Simulation summary

trigonal Sr3ZrTi2O9 (strontium zirconium titanium oxide) in P-3m1, trigonal; rigid-ion Morse (force field); K0 170 GPa
cubic BaSrHfTiO6 in F-43m, cubic, pressurized to 5 GPa; GGA-PBEsol; computed direct band gap 2.536 eV
L12 TiPt3 in Pm-3m, cubic, (001) biaxial strain, ε = +1.2%; AM05; lowest zone-center optical phonon frequency (negative if imaginary) 100.4 1/cm
Sb2TeSe in P3m1; LDA (remark: doubtful: it includes the strain energy of another functional's geometry); formation energy per atom -0.11 eV per atom
orthorhombic In3GaSe4 (indium gallium selenide) in Cmmm, orthorhombic, [001] axis strained uniaxially by +3%; GGA-PBEsol (remark: doubtful); strain-induced change in total energy 3.137 meV atom⁻¹
rhombohedral Mn2SnTiO6 (manganese tin titanium oxide) in R3, rhombohedral; rigid-ion Morse (force field); elastic constant C44 52.09 GPa; νH 0.290; polycrystalline longitudinal sound velocity 6.601 km s⁻¹; polycrystalline shear wave velocity 3.592 km s⁻¹; θD^el 525.8 K
monoclinic BST50 in Pm, monoclinic; BLYP; mean atomic volume 13.5 Å^3/atom
trigonal potassium aluminum molybdate in P-3m1, trigonal, (0001) biaxial strain, ε = -2.4%; GGA-PBE; (0001) out-of-plane strain 2.364 %
rhombohedral tantalum ditelluride in R-3m, rhombohedral, [11-20] axis strained uniaxially by +3%; r2SCAN+rVV10; mean density of states in a window of roughly ±0.2 eV centred on EF 0.622 states/eV per atom; avg. Fermi velocity vF 4.743 10⁵ m/s; strain-induced change in total energy 7.104 meV atom⁻¹; σ_uniaxial (tensile > 0) 2.648 GPa
trigonal TiTaNb2N4 (titanium tantalum niobium nitride) in P3m1, trigonal, +3% biaxial (0001) strain at constant perpendicular cell length; GGA-PBEsol; mean density of states in a window of roughly ±0.2 eV centred on EF 0.320 states/eV per atom; strain-induced change in total energy 43.85 meV atom⁻¹; direction-averaged in-plane stress σip (positive for tension) 21.50 GPa
trigonal In2GaAs3 (indium gallium arsenide) in P3m1, trigonal; PET-OMat-S (machine-learned potential); K0 52 GPa
tetragonal Hf3WCN3 in P4mm, tetragonal; PET-OMAD-S (machine-learned potential); formation energy per atom -1.27 eV per atom